Simulation summary

Task: estimate the EAM (force field) result for CuNi3 [Pm-3m] (at a pressure of 4 GPa).
Answer: lowest zone-centre optic mode frequency (negative when imaginary) 211.3 cm^-1

Q: What does PBEsol give for Ru2Ni [P63/mmc]?
A: The lowest zone-centre optic mode frequency (negative when imaginary) is 72.28 cm^-1.

Task: estimate the PBEsol result for Cd2SnGeO6 [R3].
Answer: lowest zone-centre optic mode frequency (negative when imaginary) 77.16 cm^-1

Task: estimate the SevenNet-0 (machine-learned potential) result for Mg2Cu3O5 [I-4m2].
Answer: lowest zone-centre optic mode frequency (negative when imaginary) 62.32 cm^-1

Q: What does MACE-MPA-0 (machine-learned potential) give for Hg2BiCl [R3m]?
A: The lowest zone-centre optic mode frequency (negative when imaginary) is -30.63 cm^-1.

Task: estimate the PET-OMAD-S (machine-learned potential) result for Bi2VSbO8 [I-4].
Answer: lowest zone-centre optic mode frequency (negative when imaginary) 61.99 cm^-1

Task: estimate the PET-OMat-S (machine-learned potential) result for Zr2Fe [I4/mcm].
Answer: lowest zone-centre optic mode frequency (negative when imaginary) 82.93 cm^-1

Q: What does PET-MAD-S 1.6 (machine-learned potential) give for InAl2AsSb2 [I-4m2]?
A: The lowest zone-centre optic mode frequency (negative when imaginary) is 46.33 cm^-1.